DFT results

CH3CHCHCH adsorbed on Si-terminated PtSi(011) (axes b < a < c) by rev-vdW-DF2 → shortest bond from adsorbate C to surface Si 1.86 Å, longest C-C bond length within the adsorbate 1.53 Å
Si(111) capped by a monolayer of H, one on each topmost Si, etch step Cl2(g) → Cl (on a further Si) + Cl (on a further Si), with the surface's Si-Si and Si-Si and Si-H parted (the first reaction of Cl2 near the Si-Si back bond of (*Si)2SiCl2; once the site has reacted with 1 HCl), periodic surface cell, 1.15 nm² in area by transition-state theory on rev-vdW-DF2//r²SCAN+rVV10 (remark: r2SCAN+rVV10 missed its lab check on barriers; another bond may react more easily) → log10 of the rate of crossing the barrier in s⁻¹ (from the gas at 1 Torr, per free site, 25 °C) -1.7, log10 of the rate of crossing the barrier in s⁻¹ (from the gas at 1 Torr, per free site, 250 °C) 0.4, log10 of the rate of crossing the barrier in s⁻¹ (from the gas at 1 Torr, per free site, 600 °C) 1.7, log10 of the rate constant of crossing the barrier in s⁻¹ (from the adsorbed state, 25 °C) 4.1, log10 of the rate constant of crossing the barrier in s⁻¹ (from the adsorbed state, 250 °C) 7.9, log10 of the rate constant of crossing the barrier in s⁻¹ (from the adsorbed state, 600 °C) 9.9
Cu in Fm-3m, free-standing 0.88 nm thick (110) film, 7 atomic layers, 300 K, current along [1-10], by projection on atomic spheres by r²SCAN → share of the ballistic conductance (layer 1 from the top) 14.2 %, share of the ballistic conductance (layer 2 from the top) 14.0 %, share of the ballistic conductance (layer 3 from the top) 15.2 %, share of the ballistic conductance (layer 4 from the top) 13.2 %, share of the ballistic conductance (layer 5 from the top) 15.1 %, share of the ballistic conductance (layer 6 from the top) 14.0 %
10-cation-layer rutile (P42/mnm) TiO2(001) slab in vacuum, 2×2 surface unit cell, area 84 Å², HCl adsorbed on both sides, 4 on each by r²SCAN+rVV10 (remark: not checked against measurements) → mean bond length of Cl bound to 1 cation (at the surface) 2.27 Å, mean Bader charge of Cl bound to 1 cation (at the surface) -0.59 e, mean bond length of O bound to 2 cations (at the surface) 1.81 Å, mean Bader charge of O bound to 2 cations (at the surface) -1.06 e, mean bond length of OH bound to 2 cations (at the surface) 2.00 Å, mean Bader charge of OH bound to 2 cations (at the surface) -0.62 e
AlN(0001), with NH2 on three in four of the top Al atoms and NH3 on the rest, carrying the product of N-H* + MoOCl4 → N-MoOCl3* + HCl, reaction MoOCl3* + H2 → MoHCl3(OH)*, 1.00 nm² cell by r²SCAN+rVV10 (remark: the polar slab has an unscreened field; the precursor's own reaction is doubtful; the reference surface relaxed to a lower form) → length of the new H-O bond in the product 0.97 Å, length of the new Mo-H bond in the product 1.62 Å
near-interfacial V_O defect containing 2 added F atoms, a-Al2O3 on a-In3GaZn2O8, 2.6 Å deep in a-In3GaZn2O8, measured from interface 1 by HISS (remark: one site in one model; not checked against measurements) → binding energy (positive if bound) relative to 2 free F atoms (charge 0 before and after) 9.32 eV, binding energy (positive if bound) relative to 2 free F atoms (Fermi level at the CBM of amorphous In3GaZn2O8) 9.32 eV
reaction Hf(CH3NCH2)(N(CH3)2)3* → Hf(N(CH3)2)3* + CH3NCH2* on Hf/N-terminated HfN(100) by harmonic transition-state theory on rev-vdW-DF2 (remark: this method missed its lab check on barriers; the program warned about an electronic state; no saddle, as the path falls straight to the products) → log10 of the forward rate constant in s⁻¹ (200 °C) -0.5, log10 of the forward rate constant in s⁻¹ (300 °C) 1.9, log10 of the forward rate constant in s⁻¹ (400 °C) 3.5, log10 of the backward rate constant in s⁻¹ (300 °C, per site at unit coverages) 5.8
wurtzite GaN(0001) film sandwiched between Ta-terminated TaC(111) electrodes under short-circuit conditions, 8 cation planes thick, rock-salt TaC strained to fit the film, single domain, planes counted from the interface that the polarization points away from by r²SCAN+rVV10 (remark: not checked against measurements; an interface reacted) → out-of-plane polar cation-anion offset in cation plane 7 0.65 Å, out-of-plane polar cation-anion offset in cation plane 8 -1.89 Å
HfO2 (polar orthorhombic, No. 29) doped with Sc on 6.25% of cation sites and F on 3.12% of anion sites, 0 GPa, one Hf30Sc2O62F2 quasirandom supercell, lowest of the unconstrained ferroelectric switching paths found, 32 formula units by r²SCAN+rVV10 (remark: not checked against measurements) → switching barrier 51.0 meV per formula unit
α-cristobalite SiO2(101) with 4.9 NH2 per nm², butanethiol adsorbed, 1.63 nm² cell by r²SCAN+rVV10 (remark: not checked against measurements; the slab has a lower form; the surface is metastable, as it has a lower form) → molecular adsorption energy (negative if bound) -0.66 eV
MgO (magnesia), rhodium substitutional on magnesium, q = +1, defect density 1×10²⁰ cm⁻³, RTA at 300 K, without phonon-carrier scattering by PBEsol (partly with r²SCAN force constants) + T-matrix and Boltzmann transport (remark: the same calculation in r2SCAN missed its lab check on dopants that give free carriers; the defect's scattering is probably a little low) → phonon frequency (below which 50% of the heat is carried) 6.3 THz, phonon mean free path (below which 50% of the heat is carried) 23 nm
gaseous ZrCl4, N2 bath gas at 100 Pa, reactant at 10 Pa by CCSD(T)//PBE0-D3(BJ) (remark: not checked against measurements) → log10 of the equilibrium fraction of formula units that are monomers (100 °C) 0.0, log10 of the equilibrium fraction of formula units that are monomers (200 °C) 0.0, log10 of the equilibrium fraction of formula units that are monomers (300 °C) 0.0, log10 of the equilibrium fraction of formula units that are monomers (400 °C) 0.0
second transition state for hydrolysis of the Si–C bond in the SiCN cluster model Si(NH2)3-CH2SiH3 in water, 3 further explicit waters, in pure water, associative path; at this point: Si-O forms and 2 H transfers by B3LYP-D4/C-PCM → Si-C distance (bond to the leaving group) 1.912 Å, magnitude of the imaginary frequency 98 cm-1, Si-O distance (forming bond) 2.540 Å, angle between the forming bond and the bond to the leaving group 79 degrees
Cu atom adsorbed on Al-terminated CuAl(11-1) (C2/m phase), outermost atoms shifted to the lowest minimum found at (1×1) periodicity, cell choice β = 125° by RPBE + transition-state theory with r²SCAN vibrations (remark: the same calculation in r2SCAN missed its lab check on pure metals' adatoms; another, rearranged cut of this plane is lower; this form of the face wouldn't be stable in equilibrium) → log10 of the defect's own diffusion coefficient in cm²/s at 300 °C (along [1-10]) -9.4, log10 of the surface mass-transport diffusivity δD in cm³/s at 100 °C (along [1-10], stoichiometric crystal) -25.3, log10 of the surface mass-transport diffusivity δD in cm³/s at 300 °C (along [1-10], stoichiometric crystal) -20.0, log10 of the surface mass-transport diffusivity δD in cm³/s at 400 °C (along [1-10], stoichiometric crystal) -18.6
an adlayer of NH on Al-terminated θ-CuAl2(001), 1.46 nm² cell by rev-vdW-DF2 (remark: the surface itself rearranges; lies above a mixture of thinner and denser layers in rev-vdW-DF2) → work function (6.8 per nm²) 2.48 eV, mean Bader charge per adsorbate (6.8 per nm²) -1.66 e
aqueous conversion of [Bi(H2O2)(OH)(H2O)4]²⁺ (distorted pentagonal pyramidal, singlet, ligand bound by 1 OH, protonated at O and coordinated O) to [Bi(HO2)(H2O)5]²⁺ (pentagonal pyramidal, singlet, ligand bound by 1 O, protonated at O), balanced by liquid water; ligand, in any protonation state: peroxide by LC-ωPBE-D3(BJ)/SMD//B3LYP-D4 with no outer waters (remark: not checked against measurements) → standard Gibbs energy change at 25 °C 3.7 kJ/mol
aqueous conversion of [In(CH3N5)(OH)2(H2O)3]⁺ (distorted octahedral, singlet, ligand bound by 1 ring N, protonated at ring N) to [In(CH2N5)(OH)(H2O)5]⁺ (pentagonal bipyramidal, singlet, ligand bound by 1 ring N), balanced by liquid water; ligand, in any protonation state: 5-aminotetrazolate by ωB97M-V/SMD//B3LYP-D4 with no outer waters (remark: not checked against measurements) → standard Gibbs energy change at 25 °C 9.9 kJ/mol
reaction of Si(NH2)2(OH)-N(SiH3)2 (SiN cluster model) with liquid water to break the Si-N bond, associative mechanism in pure water, 3 extra explicit H2O, alternative to the lowest-energy path found by ωB97M-V/SMD//B3LYP-D4 (remark: this method missed its lab check; ωB97M-V's Si-N barriers are far below those from measured etch rates) → Gibbs energy barrier at 25 °C (largest rise from the reactants or any minimum reached first) 74.8 kJ/mol
HCl* on Ni/Si-terminated NiSi(111) precovered with 3.5 Cl*/nm², slab area 1.16 × 10⁻¹⁴ cm² per cell by rev-vdW-DF2 (remark: this method missed its lab check on clean surfaces) → adsorption energy (negative if bound) -0.27 eV, change in adsorption energy from the clean surface (positive if weaker) 0.01 eV
gas-phase reaction [Lu(NH2)3]2 → 2 Lu(NH2)3 by ωB97M-V//PBE0-D3(BJ) (remark: not checked against measurements) → dissociation enthalpy at 298 K 285.2 kJ/mol, Gibbs energy of reaction at 298 K and 1 bar 223 kJ/mol, Gibbs energy of reaction at 500 K and 1 bar 179 kJ/mol, Gibbs energy of reaction at 700 K and 1 bar 136 kJ/mol
gaseous PtO⁻, doublet, anion of: platinum monoxide by ωB97X-D3(BJ) → Hirshfeld charge on the Pt atom -0.50 e, Hirshfeld charge on the O atom -0.50 e, Hirshfeld spin population on the Pt atom 0.53, Hirshfeld spin population on the O atom 0.47
a-Al2O3 surface, F surface density 7.2 nm⁻², reaction Al(TMEDA)* + 3 F* → Al vacancy + AlF3(TMEDA)(g) (TMEDA = tetramethylethylenediamine) at a top Al atom (originally bonded to 2 O and 2 F), periodic surface cell, 1.11 nm² in area by HSE06-D3(BJ)//r²SCAN+rVV10 (remark: not checked against measurements; one patch of a glass that a learned potential made; the surface is metastable, as it has a lower form) → desorption energy of the etch product 3.11 eV
gas-phase EI fragmentation ReOCl3 + e⁻ → [ReCl3]⁺ + O + 2e⁻ by r²SCAN-D4//ωB97X-D3(BJ) (remark: not checked against measurements) → thermochemical threshold energy at 0 K 14.66 eV
a-InGaZnO4, O atom (bonded to 1 Ga and 3 Zn; to 1 Ga and 2 Zn without the defect; 3.81 Å from the defect) at an O vacancy (charge 0; the missing O was bonded to 1 In, 1 Ga and 2 Zn; nearest metals Ga at 1.7 Å, Zn at 1.8 Å, Zn at 2.3 Å, In at 2.4 Å and Zn at 3.2 Å) by r²SCAN (remark: not checked against measurements; a learned potential made the glass; with the core hole its sign may differ) → initial-state O 1s binding-energy shift (relative to its element's mean in the defect-free film) 0.12 eV, initial-state O 1s binding-energy shift (relative to the same atom without the defect) 0.40 eV
amorphous WO3 with 4.1 OH per nm² (a model of tungsten's native oxide) versus amorphous Si3N4 with 4.3 NH2 and 4.3 NH per nm², initial uptake of bis(acetylacetonato)dioxomolybdenum with no inhibitor, precursor at 10 Pa by transition-state theory on r²SCAN+rVV10 (no better than guessing on published processes) (remark: this method missed its lab check on sticking probabilities; first steps on ideal surfaces, not a film's selectivity; one patch of a glass that a learned potential made; the limits are for a further step that takes 1 s or no time; the slab has a lower form; this approach missed its lab check on selectivity; uptake on Si3N4 may be too low; uptake on oxidised W is rough) → lower limit of log10 of the uptake rate on oxidised W over that on Si3N4 (150 °C) -10.7, lower limit of log10 of the uptake rate on oxidised W over that on Si3N4 (250 °C) -9.1, lower limit of log10 of the uptake rate on oxidised W over that on Si3N4 (350 °C) -7.9, upper limit of log10 of the uptake rate on oxidised W over that on Si3N4 (150 °C) 1.2, upper limit of log10 of the uptake rate on oxidised W over that on Si3N4 (250 °C) -0.3, upper limit of log10 of the uptake rate on oxidised W over that on Si3N4 (350 °C) -0.5
(001)-oriented monoclinic HfO2 on amorphous SiO2, O atom (bonded to 1 Si at 1.67 Å and 2 Hf at 2.10 to 2.11 Å; 2.3 Å from the defect's centre; 0.3 Å into the monoclinic HfO2 from the interface) at an O vacancy (charge +1; spin moment 1 μB; 2.6 Å into the monoclinic HfO2 from the interface) in a stack by r²SCAN ΔSCF on HSE06 geometries (remark: atoms' shifts narrowly missed their lab check; one small model of the interface; the mean of any spin-split line) → core-level O 1s binding-energy shift (relative to the mean line inside the monoclinic HfO2 without the defect) 1.10 eV
initially bare Ru(0001), after adsorbing 1.3 Cl per nm², 0.76 nm² cell by r²SCAN+rVV10 → mean Bader charge (added Cl bonded to 3 Ru, in an fcc hollow) -0.49 e, mean Cl-Ru bond length (added Cl bonded to 3 Ru, in an fcc hollow) 2.477 Å
the reaction Ta(CH3CH(CH2)CH3)Cl4* + H* → TaCl4* + CH3CH(CH3)CH3* on Al-terminated Al3Ta(110) by optB88-vdW//rev-vdW-DF2 (remark: the same calculation in rev-vdW-DF2 missed its lab check; a lower minimum lies just before the saddle) → activation barrier from the separately adsorbed reactants 0.12 eV
bare Mo(110) surface relative to amorphous SiO2 with 4.1 OH nm⁻², initial uptake of bis(cyclopentadienyl)dihydridomolybdenum after the inhibitor (dimethylamino)trimethylsilane (100 Pa; a layer with a one-molecule gap in each cell wherever it stays), precursor gas at 10 Pa by transition-state theory on optB88-vdW//r²SCAN+rVV10 (no better than guessing on published processes) (remark: r2SCAN+rVV10 missed its lab check on sticking probabilities; first steps on ideal surfaces, not a film's selectivity; one patch of a glass that a learned potential made; the slab has a lower form; this approach missed its lab check on selectivity; uptake on Mo(110) may be too high; uptake on SiO2 is rough) → log10 of the uptake rate on Mo(110) over that on SiO2 (150 °C) 21.8, log10 of the uptake rate on Mo(110) over that on SiO2 (250 °C) 18.5
wurtzite AlN with Sc on 37.5% of the cation sites, stress-free, one quasi-random Al30Sc18N48 cell by HSE → static permittivity perpendicular to c (at fixed strain) 9.37, static permittivity along c (at fixed strain) 13.06
H3PO4-assisted hydrolysis of the Si–N bond in the silicon nitride cluster model Si(NH2)3-N(SiH3)2 in aqueous solution, 3 additional explicit water molecules, 1 M etchant, associative mechanism by LC-ωPBE-D3(BJ)/SMD//B3LYP-D4 (remark: this method missed its lab check; the change with temperature is unreliable; probably overstates the barrier, as another protonated group would leave first; ωB97M-V's Si-N barriers are far below those from measured etch rates) → log10 of the Eyring rate per bond in s⁻¹ (80 °C, 1 mol/L of etchant) -1.6, log10 of the Eyring rate per bond in s⁻¹ (160 °C, 1 mol/L of etchant) 1.2
Ir on Ni's site in amorphous Ni50Zr50, mean over sites by r²SCAN (remark: this method missed its lab check; a learned potential made the glass; only 2 sites gave a value; sites were chosen for an easy hop of the host's atom) → activation energy of the vacancy hop relative to Ni's own (barrier difference less binding) -0.10 eV